Simulation summary

* O2 on monolayer zinc supported on osmium (0001) with 1/4 monolayer of adsorbed oxygen: BEEF-vdW (Quantum ESPRESSO) (remark: may be unconverged) electron work function prior to the arrival of O2 5.52 eV
* O2 on a Re monolayer on W(110) under -4.8% strain with 3/4 ML of preadsorbed O: BEEF-vdW (Quantum ESPRESSO) (remark: may be unconverged) electron work function prior to the arrival of O2 6.49 eV